Simulation summary

formula & space group & case & method & remark & result \\
\hline
trigonal S$_3$Se$_2$TeZr$_3$ & P3m1, no. 156 & Ta dopant on a Zr site (TaZr) (next to 6 S), 1 of 12 replaced & rev-vdW-DF2 & doubtful: it includes the strain energy of another functional's geometry & substitution energy 2.16 eV \\
monoclinic PbSn$_5$Te$_6$ & C2/m, no. 12 & - & DFT (r2SCAN) & - & volume 32.8 Å³ per atom \\
triclinic ordered Zr$_{0.5}$Ti$_{0.5}$Si$_2$ & P$\bar{1}$, no. 2 & - & hybrid DFT (HSE06) & - & calculated band gap 0.00 eV \\
Mn3Al2B2 & Cmmm & - & mTASK & - & magnetic moment 1.19 μB per atom \\
monoclinic FeGaPt$_3$ & C2/c, no. 15 & (001) face, 8.7 Å thick & hybrid DFT (HSE06) & - & density of states within about 0.2 eV of the Fermi level 0.360 states/eV per atom; spin polarisation near the Fermi level -8.16 %; largest spin moment on one atom 3.742 μB \\
tetragonal CGe$_4$Si$_4$Sn & I$\bar{4}$m2, no. 119 & neutral vacancy on the Si sublattice (VSi) (next to 4 Ge), supercell of 50 atoms & DFT (PBEsol) & - & density of states within about 0.4 eV of the Fermi level 0.162 states/eV per atom \\
Sr2PdO4 & Pbam & (010) surface, 14.6 Å film & HISS+SOC & - & calculated band gap 3.05 eV \\
PbSe3 & Pnma & Sb substituting for Se (2-fold site), 1 in 24 & DFT (r2SCAN) & - & net spin moment of the cell 0.926 μB; largest spin moment on one atom 0.240 μB \\
K3AuSn4 & Pmmn & neutral He interstitial, 32-atom cell & DFT (r2SCAN) & - & calculated widest gap near the Fermi level 0.625 eV; calculated gap between filled and empty levels 0.625 eV \\
BaPd2Au & R-3m & - & r2SCAN+SOC & doubtful: it includes the strain energy of another functional's geometry & formation energy -0.57 eV per atom \\
monoclinic Cd$_2$CuGaS$_4$ & Cm, no. 8 & neutral vacancy on the Cu sublattice (VCu), 32-atom host supercell, chemical potentials taken from the elemental phases & DFT (r2SCAN) & - & formation energy 1.03 eV \\
PSeTi & - & (001)-cut slab, thickness: approx. 12 Å, indexing: ordered cell & LDA (VWN) & - & density of states within about 0.2 eV of the Fermi level 0.451 states/eV per atom \\